Calculated properties

## cyclo[CCCHCHCHCH]* on Rh(111)
rev-vdW-DF2 results
net Bader charge of the adsorbate: -0.28 e
change in work function due to adsorption of one adsorbate per 1.01 nm²: -0.72 eV
ω_max of the adsorbate (harmonic): 3094 cm⁻¹

## atomic H adsorbed on hydroxylated α-Al2O3(1-102), with 4.1 terminal OH and 4.1 bridging OH per nm², surface concentration 0.82E14 cm-2
r2SCAN+rVV10 results
E_def(surface): 1.74 eV
interaction energy between the deformed adsorbate and the deformed surface: -2.50 eV
nonlocal correlation contribution to the adsorption energy (dispersion): -0.07 eV
ΔE_ZPE on adsorption: 0.32 eV
ω_max of the adsorbate (harmonic): 3605 cm⁻¹

## low-density a-InGaZnO₄ (ρ = 4.75 g/cm³), In atom (bonded to 5 O; 3.63 Å from the defect) at interstitial H (charge -1; as a hydroxyl; nearest metals Zn at 2.5 Å, Zn at 2.5 Å, Zn at 3.2 Å, Ga at 3.6 Å and In at 3.6 Å)
DFT-r2SCAN results
remark: such values missed their lab check, which had only other elements; a learned potential made the glass; metals trap two of the electrons, and in HSE06 such forms are almost never as stable as charge +1
nuclear quadrupole interaction constant C_Q(¹¹⁵In): 366 MHz
quadrupolar asymmetry: 0.13

## the reaction Ru(Me-amd)* + O* → Ru(CH3NC(CH2)NCH3)* + OH* on Ru(10-11), Me-amd: N,N'-dimethylacetamidinate
RPBE//rev-vdW-DF2 results
remark: this method puts whole depositions too far uphill
Δ_rE for separately adsorbed species: 0.26 eV

## one Hf atom on free-standing monolayer 1T-PtSe2 with one Se vacancy in the upper face, at the transition state for passing through
r2SCAN+rVV10 results
distortion energy of the sheet: 1.64 eV

## amorphous indium gallium zinc oxide with an atomic ratio of In:Ga:Zn = 4:2:3, metal with a share of the trapped electrons at an O vacancy (charge 0)
LAK ΔSCF on r2SCAN geometries results
remark: not checked against measurements; a learned potential made the glass; some sites may ionize in a larger cell; some sites include a lasting rearrangement of the glass
In 3d ⟨ΔE_b⟩ over the 7 sites with bonds to 5 O (zero at the mean In binding energy of the film without defects): -0.41 eV

## unsupported (101) nanosheet comprising 8 cationic layers of orthorhombic Pca21-Hf₀.₅Zr₀.₅O₂, polar axis c, Hf and Zr in alternate planes, in-plane lattice relaxed, with areas as cut, with 1 × (OH⁻ added on the positive face and H⁺ added on the negative face) per 37 Å² cell
r2SCAN+rVV10 results
remark: not checked against measurements
average Bader charge on the cations of cation plane 7, counting from the surface with positive polarization charge: 2.66 e
average Bader charge on the cations of cation plane 8, counting from the surface with positive polarization charge: 2.61 e

## interstitial-type H defect near the boundary of non-crystalline Al₂O₃ on non-crystalline In₃GaZn₂O₈, 0.2 Å inside a-Al₂O₃ from interface 2, coordinated by 1 O (q = +1) or 1 Ga (q = -1)
TASK results
remark: one site in one model; one charge is only metastable; the H stays a proton, with its electrons on the stack's own atoms; the same calculation in HSE06 missed its lab check
ε(+1/0) − E_VBM, a-In₃GaZn₂O₈: 4.44 eV

## the gas-phase dissociative ionization e⁻ + BF3(OH2) → BF3 + H2O⁺ + 2 e⁻
CCSD(T)//ωB97X-D3(BJ) results
remark: not checked against measurements
thermochemical threshold E_th(0 K): 12.83 eV

## H/Si₀.₅Ge₀.₅(100)-(2×1) (two H per dimer, one on each atom), reaction Ge-H* + BuSH → Ge-SBu* + H2 (BuSH = butanethiol), at a gas pressure of 10 Pa, in a 1.22 nm² simulation cell
transition-state theory on HSE06-D3(BJ)//r2SCAN+rVV10 results
remark: r2SCAN+rVV10 missed its lab check on sticking probabilities; one random arrangement of the alloy; with estimated vibrations
log10 k_fwd (k_fwd in s⁻¹, adsorbed reactant) at 250 °C: -4.7

## β-gallium oxide, arsenic atom occupying an oxygen lattice site, charge 0, spin 1/2, on the O site with 3 Ga at a mean 1.91 Å, about Cs symmetry, nucleus: O with 4 Ga at 1.84 to 2.19 Å, 2.94 Å from the atom with the most spin
r2SCAN on HSE06 geometries results
remark: this charge is never the stable one; in a test radical the isotropic part was over 25% off the all-electron value
¹⁷O hyperfine coupling (A_xx + A_yy + A_zz)/3: -22.1 MHz
¹⁷O anisotropic hfi parameter (A∥ − a)/2: -4.85 MHz

## polar orthorhombic (Pca21) HfO2 with La on 6.25% of the cation sites, Sc on 6.25% of the cation sites and compensating vacancies on 3.12% of the O sites, stress-free, one quasi-random Hf28La2Sc2O62 cell
DFT (LDA) results
remark: not checked against measurements
VRH bulk modulus: 211 GPa
shear modulus (Voigt–Reuss–Hill average): 101 GPa

## ferroelectric orthorhombic hafnium oxide, carbon atom occupying an oxygen lattice site, charge +3, spin 1/2, on the O site with 4 Hf at a mean 2.18 Å, about C1 symmetry, nucleus: Hf with 6 O at 2.02 to 2.32 Å and 1 C at 2.25 Å, 2.25 Å from the atom with the most spin
DD-PBE0 on HSE06 geometries results
remark: the electron may be partly the host's own
N↑ − N↓ in the atom's Voronoi cell: 0.074 electrons

## Al (space group Fm-3m), free-standing 0.92 nm thick (111) film, 4 atomic layers, 300 K, current along [1-21]
DFT-r2SCAN results
remark: not checked against measurements
width-normalized ballistic conductance: 16.3 G₀/nm
ballistic Landauer conductance per cross-sectional area G/A: 1.37 ×10¹⁵ S/m²
specific ballistic conductance (G/A) divided by its bulk value: 0.964
conductivity relative to bulk at the same constant relaxation time: 0.794

## orthorhombic nickel monosilicide (NiSi) (space group Pnma, No. 62), (101) facet, outer planes as cut: Si/Si/Ni2/Ni at depths of 0.0/0.6/0.8/2.2 Å, axes: 5.2 × 3.4 × 5.6 Å
r2SCAN+rVV10//rev-vdW-DF2 results
remark: not checked against measurements
surface formation energy: 2.27 J/m2

## c-silicon, sulfur substitutional next to the hydrogen interstitial, charge +1, C3v symmetry, local vibrational mode: the 2nd highest of 2, a bend or wag of H across its bond to Si, 2-fold degenerate
HSE06 at r2SCAN's lattice results
harmonic frequency calculated in the 64-atom host supercell with one k-point: 835 cm⁻¹

## wurtzite Al₀.₆₇Sc₀.₃₃N with 16.7% Y on the cation sublattice, (0001) film, -2% biaxial strain, one Al₂₄Sc₁₆Y₈N₄₈ SQS
DFT-r2SCAN results
remark: not checked against measurements
open-circuit LA velocity along c, v_L^D: 7.94 km s⁻¹

## bare CoO(100), reaction Co* + BCl3(g) → [1 B in Co's place, with 1 Cl adsorbed]* + CoCl2(g) at a top Co atom (originally bonded to 5 O), 1.42 nm² cell
r2SCAN+rVV10 results
remark: not checked against measurements
ΔE_conv: -0.67 eV

## amorphous indium gallium zinc oxide with an atomic ratio of In:Ga:Zn = 4:1:1, 102 O atoms, quenched sample no. 2, free of defects
HSE06 on r2SCAN geometries results
remark: such values missed their lab check; a learned potential made the glass
¹⁷O C_Q magnitude averaged over all sites: 3.55 MHz
mean oxygen-17 quadrupolar coupling magnitude C_Q for the 42 atoms with 3 metal nearest neighbours: 4.99 MHz
mean oxygen-17 quadrupolar coupling magnitude C_Q for the 60 atoms with 4 metal nearest neighbours: 2.55 MHz

## TiAl3-type Pd₃Ta, single-crystalline, specularity parameter p = 0, average over crystal orientations
RPBE + a Boltzmann size-effect model results
remark: not checked against measurements; its bulk resistivity comes from a calculation that missed its lab check
resistivity of a 5 nm wide square wire at 295 K: 42.6 μΩ·cm
resistivity of a 10 nm wide square wire at 295 K: 26.8 μΩ·cm
resistivity of a 20 nm wide square wire at 295 K: 18.7 μΩ·cm
resistivity of a 50 nm wide square wire at 295 K: 13.9 μΩ·cm

## the gas-phase dissociation Mo(iPrCp)2H2⁺ → Mo(iPrCp)H2⁺ (rearranged) + iPrCp
ωB97M-V//ωB97X-D3(BJ) results
remark: not checked against measurements
energy of dissociation at 0 K: 5.36 eV

## the Os2Al3-type Ru2Al3(110) / 3.2 O atoms per nm² / Os2Al3-type Ru2Al3(110) junction, listed from the bottom up, close-packed rows parallel
LAK + Landauer transport results
remark: the same calculation in r2SCAN missed its lab check on sharp joins of pure metals; an idealized interface
RA product: 1.13 fΩ m²
mean electron reflectivity: 36.5 %
Landauer conductance per unit area: 0.3226 ×10¹⁵ S/m²

## amorphous Si₃N₄ surface with 4.3 F/nm² and 4.3 NH/nm², etch step (*N)SiF3 + HF(g) + HF(g) → *NH + HF(g) + SiF4(g) (HF breaking the last Si-N back bond, with a second HF as the proton's relay; once the site has reacted with 2 HF), at the silicon atom originally bound to fluorine at 1.57, 1.57 and 1.58 Å and to nitrogen at 1.68 Å, with the 1.68 Å bond being cleaved, 1.16 nm² slab model
r2SCAN+rVV10 results
remark: one patch of a glass that a learned potential made; one site of one small amorphous model; the reference surface relaxed to a lower form; the surface is metastable, as it has a lower form
computed E_g of the thin slab before reaction, surface states included: 4.23 eV

## bare NiAl(110), MoCl5 adsorbed on a full inhibitor layer of aniline (bound by aniline → C6H6N* + ½ H2; 4.3 per nm²), 0.92 nm² cell
transition-state theory on rev-vdW-DF2//r2SCAN+rVV10 results
remark: not checked against measurements; the adsorbed precursor is ionized, so this holds only at about one per cell; with estimated vibrations
activation energy of non-dissociative desorption at 400 °C (Arrhenius): 0.60 eV
log10 of the molecular desorption rate constant in s⁻¹ at 250 °C: 11.0
log10 of the molecular desorption rate constant in s⁻¹ at 400 °C: 12.3
log10 of the molecular desorption rate constant in s⁻¹ at 550 °C: 13.1